Calculated properties

According to r2SCAN meta-GGA, a Ti2GeSi3(001) slab [P2/c, No. 13] (4.3 Å thick film) (remark: doubtful: it includes the strain energy of another functional's geometry) has a surface energy of 1.75 J/m2.